- reaction of adsorbed AlH3Br with adsorbed WBr4 to form adsorbed WHBr4 and AlH2Br on W(110): RPBE//rev-vdW-DF2 (remark: the path may rise further; only an estimate, as no saddle converged; a reactant or product has no intact minimum) Ea relative to separately adsorbed reactants 0.61 eV
- wurtzite ZnO with Na on 8.33% of the cation sites and Y on 8.33% of the cation sites, stress-free, one quasi-random Zn40Na4Y4O48 cell: hybrid DFT (HSE06) (remark: not checked against measurements) lattice constant a 3.333 angstrom, cell parameter c 5.235 angstrom
- bare TiN(100) slab, dicarbonyl(cyclopentadienyl)cobalt adsorbed, surface cell area 1.16 nm²: r2SCAN+rVV10 (remark: the adsorbed molecule has a nearly broken bond) shift in the slab cell's dipole moment caused by adsorption (positive end towards vacuum counted as positive) -0.75 e Å, ΔWF upon adsorption 1.15 eV, shift in the adsorption energy due to zero-point vibrations -0.09 eV, harmonic adsorption entropy at 250 °C and 1 bar -181 J/(mol K)
- wurtzite BeO, S atom occupying an O lattice site (S_O): hybrid DFT (HSE06) (remark: a charge may not be stable) PL band width W(300 K) for electron capture by the +1 state 0.89 eV